DFT results

The (100) surface of MgAg2SiTe4 in I-42m (12.6 Å film) was studied in HSE06, where its calculated energy gap equals 1.39 eV. Within r2SCAN, a neutral Pd vacancy in Ca6Pd2Ge in P31m (27-atom cell, from the pure elements) (remark: doubtful: it includes the strain energy of another functional's geometry) is found to have a ΔEf of 1.45 eV. Within LDA, Co3Ni in P63/mmc is found to have a DOS within ~0.2 eV of EF of 0.719 states/eV per atom, a spin polarization near EF of -52.94 % and a maximum site-projected spin moment of 1.568 μB. Within HSE06, zinc cadmium tantalum nitride (ZnCd3Ta2N6) in No. 12 (remark: doubtful: it includes the strain energy of another functional's geometry) is found to have an alloy formation enthalpy from the C2/m parent compounds Cd2TaN3 and Zn2TaN3 of 11.72 meV per atom. Within MS-B86bl, the (110) surface of BeGeSb2 in I-42d (6.2 Å film) is found to have a calculated energy gap of 0.00 eV. Within PBEsol, Zn-site Cd (Cd(Zn)) in ordered Mg0.6Zn0.4 in No. 12 (1 in 12) is found to have a DOS within ~0.4 eV of EF of 0.309 states/eV per atom. Within r2SCAN, the (001) facet of titanium vanadium germanide (Ti2VGe6) in No. 21 (20.0 Å film) is found to have an E_vac − EF of 3.95 eV. Within PBEsol, a neutral Cu vacancy (site 1 of 2) in MgCu2P2O8 in C2 (52-atom cell) is found to have a maximum site-projected spin moment of 0.677 μB.